monoclinic Bi3AsS3 (P21/m) was studied in r2SCAN+D3(BJ), where its calculated smallest direct gap equals 0.589 eV. Within mTASK, an ultrathin sheet of trigonal HfSn2Se6 (P-31m) (1L nanosheet) is found to have a calculated smallest direct gap of 1.565 eV. The (100) facet of tetragonal Cu2InAlTe4 (I-4) (film thickness 15.2 Å) was studied in HISS+SOC, where its calculated smallest direct gap equals 1.868 eV. The (11-20) facet of rhombohedral ordered Cd0.5Hg0.5O (R-3m) (film thickness 7.0 Å) was studied in HSE06, where its calculated smallest direct gap equals 2.448 eV.